Computed values

At the SevenNet-0 (machine-learned potential) level, TaAu3Al2 [P4/mmm] shows a bulk modulus of 132 GPa. At the PBEsol level, CsLiTe [Pnma] shows a bulk modulus of 13 GPa.